First-principles data

Al8C3N4 (space group R-3m) by r²SCAN + spin-orbit coupling (remark: The undoped crystal's own electrons and holes change the coefficient by 10 μV/K or more up to 10²¹ per cm³ at 300 K, up to 10²¹ at 600 K and up to 10²¹ at 900 K, and the second set's often at heavier doping and lower temperature too. Those values, of which some even have their sign reversed, hang on the overlap, and on giving electrons and holes the same relaxation time. r2SCAN can close a real gap. HSE06 gives these bands no gap) => ni(300 K) 1.2e+21 per cm³, ni(600 K) 1.2e+21 per cm³, ni(900 K) 1.2e+21 per cm³